Simulation summary

Crystal & Case & Theory & Remark & Mean length of the bonds involved in the stretch [Å] \\
\hline
α-cristobalite SiO2(101) with 4.9 single silanols per nm² & band of the O-H stretch of hydrogen-bonded OH bonded to Si (the higher in wavenumber of 2 such; one mode per cell) at the reacting site after the step O-Ru(EtCp)* + N2H4 → O-Ru(NHNH2)* + EtCpH (earlier: Ru(EtCp)(dmpd) binds at O-H and loses dmpd as Hdmpd; dmpd = 2,4-dimethylpentadienyl), 1.6 nm² cell & rev-vdW-DF2 & the product may have lower forms & 0.991 \\